{"compound": "Pb2MgZn7Sn2O8 (001) surface", "space_group": "P1", "method": "r²SCAN", "remark": "on the ZnO side of (001), O next to Zn, H to O", "DFT-r2SCAN reaction barrier for H2O dissociation from the adsorbed molecular precursor [eV]": 0.26, "H2O dissociated-state energy with the fragments next to each other (r2SCAN meta-GGA) [eV]": -1.15, "transition-state (TS) energy for H2O splitting at the r2SCAN level [eV]": -0.87}
{"compound": "CaSiN2", "space_group": "Pca21", "method": "HSE", "ΔHf [eV per atom]": -1.30}
{"compound": "Na3Ge3TaSi2O14", "space_group": "P1", "method": "r²SCAN", "ρ_calc [g/cm³]": 4.37, "decomposition energy (negative if stable) [meV atom⁻¹]": 39, "cohesive energy per atom [eV per atom]": 5.51}
{"compound": "Rb3Mg2ICl6", "space_group": "I4/mmm", "method": "r2SCAN+rVV10", "G-modulus [GPa]": 13, "E [GPa]": 33}
{"compound": "Sc3Zr2Pt3", "space_group": "P63/mcm", "method": "r²SCAN", "ρ_calc [g/cm³]": 9.51, "decomposition energy (negative if stable) [meV atom⁻¹]": 55, "cohesive energy per atom [eV per atom]": 6.07, "DOS at EF [per eV per atom]": 1.04}
{"compound": "Pd4P5S3", "space_group": "P21", "method": "r²SCAN", "bulk modulus B0 [GPa]": 88}
{"compound": "MgAl2O4", "space_group": "R3m", "method": "r²SCAN", "calculated band gap Eg [eV]": 5.63}
{"compound": "Hg2Nb9N8", "space_group": "R3m", "method": "r²SCAN", "atomic volume [Å3/atom]": 12.3}
{"compound": "BaLa12Mn3Al4S28", "space_group": "P3", "method": "HSE", "calculated band gap Eg [eV]": 2.90}
{"compound": "Sc4Mg23", "space_group": "F-43m", "method": "r²SCAN", "calculated band gap Eg [eV]": 0.00}
{"compound": "NaLi2Mg6Ga3Te12", "space_group": "Pmn21", "method": "r2SCAN+rVV10", "net magnetic moment μ [μ_B/atom]": 0.00}
{"compound": "Mg2SnSiAs4", "space_group": "I-4", "method": "HSE", "calculated lowest direct bandgap [eV]": 1.90, "calculated fundamental gap including spin–orbit effects [eV]": 1.82}
{"compound": "Sc2Th5S8", "space_group": "Immm", "method": "r²SCAN", "net magnetic moment μ [μ_B/atom]": 0.00}
{"compound": "Y6MoSb2", "space_group": "P-62m", "system": "(11-20) surface", "method": "r²SCAN", "surface energy γ [J/m2]": 0.96}
{"compound": "In2IrO6", "space_group": "P42/mnm", "method": "r²SCAN", "atomic volume [Å3/atom]": 12.3}
{"compound": "CsCoZr3SiS3", "space_group": "R-3m", "method": "r²SCAN", "ΔHf [eV per atom]": -1.37}
{"compound": "FeCo2Pd3", "space_group": "P4/mmm", "method": "r²SCAN", "ρ_calc [g/cm³]": 10.34, "decomposition energy (negative if stable) [meV atom⁻¹]": 47, "cohesive energy per atom [eV per atom]": 4.47, "DOS at EF [per eV per atom]": 0.62}
{"compound": "BaTiN2", "space_group": "Pbca", "method": "HSE", "calculated lowest direct bandgap [eV]": 2.99, "calculated fundamental gap including spin–orbit effects [eV]": 2.99}
{"compound": "K2LiCuTe2", "space_group": "P-4m2", "method": "HSE06+D3", "net magnetic moment μ [μ_B/atom]": 0.00}
{"compound": "ZnB4N4", "space_group": "P31m", "method": "HSE", "calculated band gap Eg [eV]": 1.23}
{"compound": "TlSc3S5", "space_group": "P21/m", "method": "r2SCAN+rVV10", "ρ_calc [g/cm³]": 4.05, "decomposition energy (negative if stable) [meV atom⁻¹]": 5, "cohesive energy per atom [eV per atom]": 5.32}
{"compound": "GdBi15Te15Se16S", "space_group": "P1", "method": "r2SCAN+rVV10", "ρ_calc [g/cm³]": 7.24}
{"compound": "Ta2WTe", "space_group": "P4/nmm", "method": "r2SCAN+rVV10", "ΔHf [eV per atom]": -0.14}
{"compound": "MoAlSi (100) surface", "space_group": "C2", "method": "r²SCAN", "work function φ [eV]": 4.45}